{"compound": "1T-SiTe2", "space_group": "P-3m1, no. 164", "system": "Re_Si, 11.1% Re", "method": "r2SCAN+rVV10", "unit-cell parameter a [Å]": 3.824, "length of lattice vector c [Å]": 6.611, "average distance from the impurity site to the 6 nearest atoms [Å]": 2.661, "per-atom volume change ΔV/V0 [%]": -0.615}